Simulation summary

With mTASK, we obtain for GeSbSe3 (space group R-3) (cell parameters taken from SiSbSe3) a computed smallest direct gap of 0.713 eV.